DFT results

With r2SCAN+rVV10, we obtain for C5H11CoNO7S (space group P21) a formation energy of -0.73 eV/atom.
Calculations on Mg6ZnGa5 (space group Cmmm, orthorhombic) with r²SCAN yield a formation energy of -0.12 eV/atom.
With r2SCAN+rVV10, we obtain for NaLiNbCl6 (space group P-31c, trigonal) a formation energy of -1.83 eV/atom.
Calculations on CsGaMo2O8 (space group P-3m1, trigonal) with r²SCAN yield a formation energy of -2.18 eV/atom.
With r2SCAN+U+rVV10, we obtain for RbAg2MnBr6 (space group P1, triclinic) a formation energy of -0.92 eV/atom.
With r²SCAN, we obtain for NaCeP2S6 (space group P-1) a formation energy of -1.11 eV/atom.
With r²SCAN, we obtain for Ti2Mn (space group I4/mmm) a formation energy of -0.06 eV/atom.
Calculations on Rb4RuH6 (space group R-3c, rhombohedral) with r²SCAN yield a formation energy of -0.24 eV/atom.
Calculations on Mg3Pd2PtGa3 (space group P-62m, hexagonal) with r²SCAN yield a formation energy of -0.62 eV/atom.
Calculations on HgPdRh2O6 (space group Cmmm) with r²SCAN yield a formation energy of -0.76 eV/atom.
Calculations on Y3FeIn2Al3 (space group P-62m, hexagonal) with r²SCAN yield a formation energy of -0.47 eV/atom.
With r2SCAN+rVV10, we obtain for Pb(SeH)Br (space group C2/m, monoclinic) a formation energy of -0.54 eV/atom.
Calculations on Zr2PtGe2 (space group C2/m, monoclinic) with r²SCAN yield a formation energy of -0.94 eV/atom.
With r2SCAN+U, we obtain for V5O4(BO3)2 (space group P21212, orthorhombic) a formation energy of -2.52 eV/atom.
Calculations on NH4CsI2 (space group I41/amd, tetragonal) with r2SCAN+rVV10 yield a formation energy of -0.79 eV/atom.
Calculations on CaCu2As2 (space group I4/mmm, tetragonal) with r²SCAN yield a formation energy of -0.56 eV/atom.
With r²SCAN, we obtain for V (space group Pmma, orthorhombic) a formation energy of 0.07 eV/atom.
Calculations on Zr2Ni9Zn (space group P4/mmm, tetragonal) with r²SCAN yield a formation energy of -0.31 eV/atom.
With r2SCAN+U+rVV10, we obtain for Rb2AgMoBr6 (space group R-3m) a formation energy of -1.26 eV/atom.
Calculations on FeCoB (space group Pmma, orthorhombic) with r²SCAN yield a formation energy of -0.24 eV/atom.
With r2SCAN+rVV10, we obtain for Bi2RhS4Cl (space group C2/m) a formation energy of -0.62 eV/atom.
With r2SCAN+U, we obtain for NaNiAlF6 (space group P42nm) a formation energy of -3.16 eV/atom.
With r2SCAN+rVV10, we obtain for Th5Bi3 (space group P63/mcm, hexagonal) a formation energy of -0.52 eV/atom.
With r²SCAN, we obtain for Nd2Ni7P4 (space group Pmn21, orthorhombic) a formation energy of -0.89 eV/atom.
Calculations on Na4Sc3NpSe8 (space group R-3m, rhombohedral) with r²SCAN yield a formation energy of -1.81 eV/atom.
With r²SCAN, we obtain for La3CoSi3 (space group C2/m) a formation energy of -0.67 eV/atom.
Calculations on ScPd8Cu2 (space group C2/m, monoclinic) with r²SCAN yield a formation energy of -0.35 eV/atom.
With r²SCAN, we obtain for CeGdCu2O2Te2 (space group P4mm) a formation energy of -2.00 eV/atom.
Calculations on Sr2In3Bi2 (space group C2/m, monoclinic) with r2SCAN+rVV10 yield a formation energy of -0.52 eV/atom.
Calculations on K2Zn2TeO6 (space group C2/m, monoclinic) with r²SCAN yield a formation energy of -1.58 eV/atom.
With r²SCAN, we obtain for ScHf4C3N2 (space group R-3m, rhombohedral) a formation energy of -1.52 eV/atom.
With r²SCAN, we obtain for CaScCu4 (space group F-43m, cubic) a formation energy of -0.09 eV/atom.